Calculated properties

## Sc3Ni8Ag(01-12) (R3m, #160)
r²SCAN results
surface energy: 2.09 J m⁻²

## MnNi3Ga(100) (C2/c, #15)
r²SCAN results
surface energy: 1.75 J m⁻²

## TmMn6Sn6(10-13) (P6/mmm, #191)
r²SCAN results
remark: perhaps lowered by a distortion
surface energy: 1.03 J m⁻²

## CaMnC(001) (P4/nmm, #129)
r2SCAN+rVV10 results
surface energy: 0.77 J m⁻²